parallel bilayer of HfSe2 on GaSe with its upper layer shifted 5/12 of the cell's long diagonal from AbbA AbC stacking, sites lettered from the bottom, anions in capitals, strained to a common lattice, AbbA BcA is at 1/3 by r²SCAN+rVV10 (remark: not checked against measurements) => ΔE relative to the AbbA BcA configuration 9.56 meV per unit cell, interlayer separation measured between the facing planes of atoms 3.279 Å, electrostatic potential of the top vacuum region relative to the bottom one -50.3 mV
a parallel bilayer of ZrS2 on GaSe in AbbA CaB stacking, sites lettered from the bottom, anions in capitals, strained to a common lattice by optB86b-vdW (remark: not checked against measurements; sensitive to the choice of valence shells) => ΔE relative to the AbbA BcA configuration 14.64 meV per unit cell, interlayer separation measured between the facing planes of atoms 3.141 Å
parallel bilayer of CdI2-type PbCl2 on InSe with its upper layer shifted 5/6 of the cell's long diagonal from AbbA AbC stacking, sites lettered from the bottom, anions in capitals, strained to a common lattice, AbbA BcA is at 1/3 by r²SCAN+rVV10 (remark: not checked against measurements) => ΔE relative to the AbbA BcA configuration 48.03 meV per unit cell, interlayer separation measured between the facing planes of atoms 3.468 Å, electrostatic potential of the top vacuum region relative to the bottom one 30.0 mV
parallel bilayer of CdBr2 on InSe in AbbA AbC stacking, stacking written from the bottom layer up, anion sites capitalized, lattice mismatch fully accommodated by strain by rev-vdW-DF2 (remark: not checked against measurements; sensitive to the choice of valence shells) => ΔE relative to the AbbA BcA configuration 70.67 meV per unit cell, interlayer separation measured between the facing planes of atoms 3.808 Å
parallel bilayer of PtS2 on GaS midway between AbbA BcA and AbbA CaB stacking, stacking written from the bottom layer up, anion sites capitalized, lattice mismatch fully accommodated by strain by r²SCAN+rVV10 (remark: not checked against measurements) => ΔE relative to the AbbA BcA configuration 17.46 meV per unit cell, interlayer separation measured between the facing planes of atoms 3.199 Å, electrostatic potential of the top vacuum region relative to the bottom one -124.3 mV
a parallel bilayer of SnSe2 on GaSe in AbbA CaB stacking, sites lettered from the bottom, anions in capitals, strained to a common lattice by DFT (LDA) (remark: not checked against measurements) => ΔE relative to the AbbA BcA configuration 8.72 meV per unit cell, interlayer separation measured between the facing planes of atoms 2.992 Å, electrostatic potential of the top vacuum region relative to the bottom one -15.5 mV, interlayer shear mode (SM) frequency for rigid layers 14.7 cm-1, interlayer breathing frequency ω_LB in the rigid-layer model 25.2 cm-1
AbbA CaB stacking configuration of the parallel ZrSe2-on-GaSe bilayer, stacking written from the bottom layer up, anion sites capitalized, lattice mismatch fully accommodated by strain by HSE06-D3(BJ) on r²SCAN+rVV10 geometries (remark: not checked against measurements; sensitive to the layer spacing, which this method didn't relax) => ΔE relative to the AbbA BcA configuration 19.09 meV per unit cell
AbbA CaB stacking configuration of the parallel PtSe2-on-GaSe bilayer, stacking written from the bottom layer up, anion sites capitalized, lattice mismatch fully accommodated by strain by DFT (LDA) (remark: not checked against measurements) => ΔE relative to the AbbA BcA configuration -1.37 meV per unit cell, interlayer separation measured between the facing planes of atoms 2.926 Å, electrostatic potential of the top vacuum region relative to the bottom one -123.7 mV, interlayer shear mode (SM) frequency for rigid layers 16.0 cm-1, interlayer breathing frequency ω_LB in the rigid-layer model 26.9 cm-1
AbbA CaB stacking configuration of the parallel HfS2-on-GaS bilayer, stacking written from the bottom layer up, anion sites capitalized, lattice mismatch fully accommodated by strain by HSE06-D3(BJ) on r²SCAN+rVV10 geometries (remark: not checked against measurements; sensitive to the layer spacing, which this method didn't relax) => ΔE relative to the AbbA BcA configuration 12.51 meV per unit cell